Calculated properties

1. N-incorporated SiO₂ on the polar surfaces of 4H-SiC, C atom (bonded to 1 O at 1.47 Å and 3 Si at 1.93 to 1.98 Å; 2.5 Å from the defect's centre; 0.6 Å into the 4H-SiC from the interface at the C face (000-1) of 4H-SiC) at interstitial H (charge +1; 2.3 Å into the 4H-SiC from the interface at the C face (000-1) of 4H-SiC) in a stack: HSE06 (remark: one small model of the interface) ground-state intrinsic atomic orbital charge q_IAO of C -0.56 e